DFT results

According to r2SCAN meta-GGA, trirutile-type magnesium ditantalate (spin-restricted) has a formation enthalpy of -3.13 eV atom⁻¹.
According to r2SCAN meta-GGA, Ni3In (space group P63/mmc) has an energy cost of the most favourable interchange of two atoms of different species of 1.27 eV.